Calculated properties

At the rev-vdW-DF2 level, the reaction HCOOH* → HCO* + OH* on Mo(110) precovered with 1.7 PhEt per nm² (1.75 nm² cell, PhEt: ethylbenzene) (remark: not checked against measurements; the search may have missed a lower arrangement of the layer) shows a reaction energy at infinite separation of the adsorbed species of -1.32 eV.

At the ωB97M-V/SMD//B3LYP-D4 with no outer waters level, the [CoF$_2$(OH)(H$_2$O)]⁻ anion in water (tetrahedral, quartet) shows a highest occupied molecular orbital (HOMO) energy of -9.059 eV, an ε$_{LUMO}$ (orbital may be diffuse) of 0.774 eV, a continuum solvation energy of -334.8 kJ mol⁻¹ and a total dipole moment (COM origin) of 6.71 D.

According to r2SCAN, an O atom (bonded to 3 In and 1 Ga; to 2 In and 2 Zn without the defect; 3.56 Å from the defect) at interstitial H (charge -1; as a hydroxyl; nearest metals In at 2.5 Å, In at 2.6 Å, In at 2.7 Å, Zn at 2.8 Å and In at 2.8 Å) in a-In–Ga–Zn–O with cation ratio In:Ga:Zn = 3:1:1 (remark: not checked against measurements; a learned potential made the glass; metals trap two of the electrons, and in HSE06 such forms are almost never as stable as charge +1; includes a lasting rearrangement of the glass; without the cell's charged background, about 0.2 eV higher per unit of positive charge; with the core hole its sign may differ) has an initial-state contribution to the O 1s binding energy shift from the average over O atoms in the defect-free film of -0.47 eV and an initial-state O 1s core-level shift (CLS) from the same atom's binding energy in the pristine structure of -0.93 eV.

At the CCSD(T)//ωB97X-D3(BJ) level, the gas-phase insertion InF3 + SiCl2 → In(SiCl2F)F2 shows an enthalpy of reaction at 298 K of -278.4 kJ mol⁻¹.

According to r²SCAN+rVV10, Sc-doped wurtzite ZnO with Sc on 4.17% of cation sites and charge-compensating vacancies on 2.08% of cation sites (zero stress, single Zn$_{45}$Sc$_2$O$_{48}$ SQS, monodomain state) (remark: not checked against measurements) has a piezoelectric modulus e$_{31}$ of -0.51 C/m², a piezoelectric modulus e$_{15}$ of -0.49 C/m² and an effective piezoelectric stress coefficient e$_{31}$,f of a clamped film of -1.77 C/m².

According to one-shot HSE06 on r²SCAN+rVV10 orbitals and geometries, a free-standing (111) film of 5 cation layers cut from monoclinic (P21/c) ZrO2 (bare) (remark: not checked against measurements) has an E$_{surf}$ (mean of both faces) of 1.24 J/m2 and an energy with respect to the bulk monoclinic (P21/c) phase of 383.1 meV per cation.

At the rev-vdW-DF2 level, adsorbed Ru(CH$_2$C(CH)CH$_2$)(C$_6$H$_6$) on the (0001) surface of ruthenium shows a shortest Ru-Ru bond length at the adsorbate/surface interface of 2.61 Å, a smallest bond length between C of the adsorbate and Ru of the surface of 2.07 Å, a r$_{max}$(Ru–C), adsorbate-internal bonds of 2.29 Å, a longest C–C bond in the adsorbed species of 1.48 Å and a C–H bond length in the adsorbate of 1.14 Å.

According to HSE06 on r²SCAN+rVV10 geometries, tetragonal HfO$_2$:Si (P42/nmc, Si at 6.25% of cations) (+2% biaxial strain relative to the polar phase's (001) plane, lowest-energy orientation for this phase, one Hf$_{30}$Si$_2$O$_{64}$ SQS cell) (remark: not checked against measurements; the tetragonal cell is distorted, and is tetragonal only on average) has a calculated band-gap energy (counting any defect levels) of 6.18 eV.